Calculations on Sc3AlN in Pm-3m with phonons alone in r2SCAN, at 300 K yield an electron λ$_{mfp}$ (300 K, r2SCAN, any SOC correction applied) of 8.8 nm and a phonon contribution to the electrical resistivity at 300 K at the r2SCAN level, with any spin-orbit coupling (SOC) correction included of 22.53 uOhm cm.